First-principles data

rhombohedral In₅P₄Sb (R3m)
functional: PBEsol
length of lattice vector a: 4.242 Å
unit-cell edge length c: 52.21 Å
mass density: 5.018 g/cm^3
nearest-neighbor distance averaged over all atoms: 2.568 Å
distance from antimony to the closest atom in its first coordination shell: 2.725 Å
longest center-to-vertex distance in the Sb coordination polyhedron: 2.813 Å

monoclinic Fe₂MnNiB₄ (Pm)
functional: PBEsol
volume per atom: 7.8 Å³/atom

tetragonal GaSb (I4̄m2)
functional: SCAN
density of states N(E) averaged over approximately EF ± 0.2 eV: 0.390 states/eV per atom
mean magnitude of the group velocity on the Fermi surface: 12.31 10⁵ m/s

monoclinic NaMnW₂O₈ (P2/c)
functional: PBE+U
formation energy from the elements: -2.18 eV per atom

tetragonal YScN₂ (P4/mmm)
functional: PBEsol
remark: without LO-TO splitting
highest-frequency Γ mode without LO–TO splitting: 525 cm-1

monoclinic GeSi₇ (Pm), -2.4% uniaxial strain along [001]
functional: B3PW91
calculated Eg (direct): 1.160 eV

orthorhombic Ag₇Cd (Cmmm), +2% biaxial strain in the (010) plane
functional: PBEsol
density of states N(E) averaged over approximately EF ± 0.2 eV: 0.259 states/eV per atom
half-trace of the in-plane stress tensor (compression negative): 1.593 GPa

rhombohedral InGaNAs (R3m)
functional: PBEsol
formation energy from the elements: 0.17 eV per atom

orthorhombic CdGeCS (Pmm2), on the lattice of ZnGeCS
functional: HSE06+D3(BJ)
calculated band gap Eg: 0.73 eV

NbWS2Se2 (P3m1), +1% biaxial strain in the (0001) plane
functional: PBE+D3(BJ)
volume per atom: 19.5 Å³/atom

δ′-NbN, +1% biaxial strain in the (0001) plane, other dimensions held
functional: r2SCAN
density of states N(E) averaged over approximately EF ± 0.2 eV: 0.183 states/eV per atom
mean magnitude of the group velocity on the Fermi surface: 4.555 10⁵ m/s
E_strained − E_unstrained: 5.209 meV/atom
half-trace of the in-plane stress tensor (compression negative): 7.984 GPa

rhombohedral W₃Mn (R3̄m), on the lattice of W3Re
functional: PBEsol
density of states N(E) averaged over approximately EF ± 0.2 eV: 0.837 states/eV per atom
mean magnitude of the group velocity on the Fermi surface: 4.131 10⁵ m/s
spin polarisation of the electronic states near the Fermi level: 44.53 %
largest on-site spin moment: 1.792 μ_B

cubic Au₂CuSn (F4̄3m), at 1.5 GPa
functional: PBEsol
length of lattice vector a: 6.500 Å
mass density: 13.94 g/cm^3
nearest-neighbor distance averaged over all atoms: 2.815 Å
mean Au-site bond distance (CN = 8): 2.815 Å

rhombohedral PdAu (R3̄m), +2.4% biaxial strain in the (10-10) plane
functional: EAM (force field)
E_strained − E_unstrained: 9.171 meV/atom
half-trace of the in-plane stress tensor (compression negative): 3.744 GPa

rhombohedral ReMnPt₄Ga₂ (R3̄m)
functional: PBEsol
remark: doubtful
density of states N(E) averaged over approximately EF ± 0.2 eV: 0.831 states/eV per atom

Ti3B2Si (P63/mmc), -0.8% biaxial strain in the (0001) plane
functional: PBE
strain component in the direction normal to (0001): 0.715 %